Calculated properties

## methylated amorphous SiO2 with 2.8 Si-CH3/nm² and 1.4 OH/nm² (model of SiOCH), reaction [C4H7O2]* + Ru(tmm)(CO)3 → [C4H7O2]Ru(tmm)(CO)2* + CO (Ru(tmm)(CO)3 = tricarbonyl(trimethylenemethane)ruthenium) at a full inhibitor layer of butanoic acid (bound by nPrCOOH + OH* → C4H7O2* + H2O; 0.7 per nm²), lateral cell area 1.45 nm², under 10 Pa of gas
transition-state theory on rev-vdW-DF2//r2SCAN+rVV10 results
remark: not checked against measurements; an unconfirmed saddle; one patch of a glass that a learned potential made; the slab may have a lower form; with estimated vibrations
log10 of the rate constant of the reaction from the adsorbed state in s⁻¹ (250 °C): -4.8

## bromellite (beryllia), As at the Be position, atoms exchanged with reservoirs of the pure elements
HSE06 results
remark: an unsure finite-size correction; not checked against measurements
formation energy with Fermi level at valence band top (charge -5): 48.10 eV

## indium gallium zinc oxide (#160), Ge at the Zn position
HSE06 results
distance from the Ge atom to its nearest neighbour, O (charge +2): 1.78 Å
displacement of the Ge atom from the lattice site (charge +2): 0.01 Å

## otherwise hydrogen-covered (110) surface of silicon, reaction SiCl3* + H* → SiCl2* + HCl(g) (elimination from an adsorbed fragment; the group's Cl leaves with the other site's H, and its Si atom bonds to that site) at two bonded surface atoms (Si-SiCl3 and Si-H), 1.25 nm² supercell
r2SCAN+rVV10 results
remark: its k-points omit Γ, so the gap may be too wide
highest occupied level of the slab (before the step, relative to vacuum): -5.64 eV
lowest unoccupied level of the slab (before the step, relative to vacuum): -3.57 eV
highest occupied level of the slab (after the step, with any gaseous product gone, relative to vacuum): -5.49 eV

## the gas-phase dissociative electron attachment e⁻ + GaMe(hfac) → Ga(hfac) + CH3⁻, hfac: hexafluoroacetylacetonato
ωB97M-V//ωB97X-D3(BJ) results
remark: not checked against measurements
thermochemical threshold energy at 0 K: 1.28 eV

## a single Cu adatom on two layers of pseudomorphic W on Ta(110)
PBEsol results
remark: not checked against measurements; the added element's arrangement is assumed
hopping diffusion barrier in the easiest direction: 0.371 eV

## Si2Cl6 on hydroxylated α-Al2O3(0001) with 15.3 bridging OH per nm², 0.73 intact molecules per nm²
RPBE-D3//r2SCAN+rVV10 results
remark: not checked against measurements; partly dissociated, with a bond stretched by over 18%; a bond of the surface opens
adsorption energy (negative if bound): -0.71 eV

## gaseous Ag(PF3)⁻, anion of: (trifluorophosphine)silver
ωB97M-V//ωB97X-D3(BJ) results
ground-state spin multiplicity: 1

## Mo(CO) on Si-terminated Mo3Si(110)
rev-vdW-DF2 results
remark: this method missed its lab check
formation energy (against Mo(s), CH4(g), H2O(g) and H2(g)): 2.15 eV

## t-ZrO2 (101) slab in vacuum (P42/nmc, 5 cation layers), indexed using lattice parameters 3.6, 3.6 and 5.2 Å, applied biaxial strain of +1.5%, nothing adsorbed
r2SCAN+rVV10 results
remark: not checked against measurements; it may have no barrier to the lower form; only metastable
mean bond length in cation layer 1 (counted from the surface, mean of both faces): 2.130 Å
mean bond length in cation layer 2 (counted from the surface, mean of both faces): 2.150 Å
mean bond length in cation layer 3 (counted from the surface, mean of both faces): 2.157 Å

## tantalum trialuminide (#139), Ta-on-Al antisite defect, D0_22 phase, 2-fold Wyckoff position with site symmetry 4/mmm
r2SCAN + dilute-defect thermodynamics results
remark: not checked against measurements
effective (Arrhenius) formation energy at 300 °C (stoichiometric crystal): 1.41 eV
effective (Arrhenius) formation energy at 300 °C (0.2 at.% excess Al): 3.29 eV
effective (Arrhenius) formation energy at 300 °C (0.2 at.% excess Ta): 0.00 eV

## hydroxylated (-111) face of monoclinic-phase HfO2 bearing 2.3 terminal and 2.3 bridging OH groups per square nanometer, surface O atom (bonded to 2 Hf, and to Hf of the adsorbate; 0.7 Å below the adsorbate-free surface's top heavy atom) beside the adsorbed product of the step O-H* + O-Hf(C5H5)(NMe2)2* → (O)2Hf(C5H5)(NMe2)* + HNMe2 (earlier: HfCp(NMe2)3 binds at O-H and loses NMe2 as HNMe2), adsorbed at an areal density of 0.76/nm²
r2SCAN ΔSCF on r2SCAN+rVV10 geometries results
remark: its lab check passed, but had no case like this; the product may have lower forms
core-level O 1s binding energy (from the vacuum level of the adsorbate-free surface, calibrated to one measured line): 534.79 eV
core-level O 1s binding-energy shift (relative to the substrate's own line): -0.42 eV
initial-state part of the O 1s shift (relative to the substrate's own line): -0.51 eV
final-state (screening) part of the O 1s shift (relative to the substrate's own line): 0.09 eV

## O_Ni in NiAl(100) (Al-terminated, site depth 4.3 Å), O moves off-site on relaxation
RPBE on rescaled rev-vdW-DF2 geometries results
remark: the same calculation in rev-vdW-DF2 missed its lab check on pure metals; the clean slab may be magnetic
substitution energy (O taken from gaseous H2O minus H2, Ni returned to ferromagnetic solid Ni): 1.54 eV

## C2H4 overlayer on Ir(211), surface cell area 1.09 nm²
r2SCAN+rVV10//rev-vdW-DF2 results
mean adsorption energy per adsorbate (negative if bound) (0.9 per nm²): -2.26 eV
mean adsorption energy per adsorbate (negative if bound) (1.8 per nm²): -2.27 eV
mean adsorption energy per adsorbate (negative if bound) (2.7 per nm²): -2.27 eV
mean adsorption energy per adsorbate (negative if bound) (3.7 per nm²): -2.11 eV
mean adsorption energy per adsorbate (negative if bound) (5.5 per nm²): -1.73 eV
mean adsorption energy per adsorbate (negative if bound) (6.4 per nm²): -1.52 eV

## gaseous Ru(allyl)I(CO)2, name: (allyl)dicarbonyliodoruthenium
ωB97M-V//ωB97X-D3(BJ) results
remark: not checked against measurements
vertical ionization energy: 7.97 eV
adiabatic ionization energy: 7.85 eV
adiabatic electron affinity: 2.07 eV

## amorphous In-Ga-Zn oxide (In:Ga:Zn = 3:1:2), In atom (bonded to 6 O; 3.42 Å from the defect) at interstitial H (charge -1; as H on metal; nearest metals Ga at 1.6 Å, In at 2.2 Å, Zn at 3.2 Å, Zn at 3.3 Å and Zn at 3.3 Å)
r2SCAN results
remark: such values missed their lab check, which had only other elements; a learned potential made the glass; usually not the lowest form at this charge
quadrupole coupling C_Q of ¹¹⁵In: -181 MHz
field-gradient asymmetry η: 0.71

## transition state of the gas-phase protolysis Mo(CH2CHCH2)Cp(CO)2 + CH3OH → Mo(CH2CHCH2)(CH3O)(CO)2 + CpH, singlet PES
ωB97X-D3(BJ) results
H-C distance (forming bond): 1.29 Å
H-C Mayer bond order (forming bond): 0.60

## the gas-phase reaction cyclo[C(CH3)CH2CH2CH2CH2CH] → cyclo[C(CH3)CHCH2CH2CH2CH] + H
optB88-vdW//PBE0-D3(BJ) results
remark: not checked against measurements
reaction enthalpy at 298 K: 342.5 kJ/mol

## Sc/V co-substituted rutile TiO2 (1 Sc and 1 V per 8 f.u., each replacing one Ti), lowest in energy of the arrangements tried, relaxed to σ_ij = 0, P1 space group, indexed on the ideal rutile cell with a ≤ b
LDA results
remark: not checked against measurements
lattice constant a: 4.579 Å
lattice constant b: 4.583 Å
lattice constant c: 2.935 Å
volume per formula unit: 30.79 Å³
largest deviation of a cell angle from 90°: 0.6 degrees

## cleavage of the Al–O bond by aqueous HF2⁻ in the Al(OH)F(H2O)-OAl(OH)2(H2O) cluster model of Al2O3, plus 3 explicit H2O, etchant conc. 1 M, route beginning with attachment of the incoming group to the metal
ωB97M-V/SMD//B3LYP-D4 results
remark: this method missed its lab check; includes the metal's uptake of water; the metal may hold too few waters; forms with a further bridge, which can be much lower, were left out
electronic energy of the reactant complex relative to the separated reactants: -94.7 kJ/mol
electronic energy of the first transition state relative to the separated reactants (Al-F forms and H transfer): -77.4 kJ/mol
electronic energy of the first intermediate relative to the separated reactants (with the bond whole and a new group other than water on the metal): -160.9 kJ/mol
electronic energy of the second transition state relative to the separated reactants (Al-F forms): -118.0 kJ/mol
electronic energy of the second intermediate relative to the separated reactants (with the bond whole and a new group other than water on the metal): -180.2 kJ/mol
electronic energy of the third transition state relative to the separated reactants (Al-O breaks): -144.8 kJ/mol

## gas-phase reaction Pt(CO)3(CNMe) → Pt(CO)3 + CNMe, CNMe: methyl isocyanide
ωB97M-V//PBE0-D3(BJ) results
remark: not checked against measurements
bond dissociation enthalpy at 298 K: 62.6 kJ/mol
Gibbs energy of reaction at 298 K and 1 bar: 21 kJ/mol
Gibbs energy of reaction at 500 K and 1 bar: -10 kJ/mol
Gibbs energy of reaction at 700 K and 1 bar: -40 kJ/mol

## amorphous indium-zinc oxide (1:3 In:Zn), O atom (bonded to 1 In and 3 Zn; 3.33 Å from the defect) at an O vacancy holding one H (charge -1; as H on metal; the missing O was bonded to 1 In and 3 Zn; nearest metals Zn at 1.5 Å, Zn at 2.0 Å, Zn at 2.1 Å, In at 2.1 Å and In at 3.5 Å)
r2SCAN results
remark: such values missed their lab check; a learned potential made the glass; it may ionize in a larger cell; metals trap two of the electrons, and in HSE06 such forms are almost never as stable as charge +1; the sign means little, as η is near 1
quadrupole coupling C_Q of ¹⁷O: 2.85 MHz
field-gradient asymmetry η: 0.92

## pristine (010) facet of Pnma NiSi (smallest lattice constant b), O atom (in C5CrO5; bonded to C, and to Si of the surface) of reacted Cr(CO)6 (split into C5CrO5 (on Ni and Si) and CO (on Ni)), adsorbed at an areal density of 0.89/nm²
PBEsol ΔSCF on r2SCAN+rVV10 geometries results
remark: its lab check passed, but had no case like this; the thin slab distorts; the surface is metastable, as it has a lower form; other products may be lower
core-level O 1s binding energy (from the Fermi level, calibrated to one measured line): 533.28 eV

## MoO2I2 on the (321) surface of molybdenum precovered with 5.4 aluminum atoms per nm², surface cell area 1.11 nm²
rev-vdW-DF2 results
remark: this method missed its lab check on clean surfaces; it may split as it lands
adsorption energy (negative if bound): -5.86 eV
change in adsorption energy from the clean surface (positive if weaker): 1.21 eV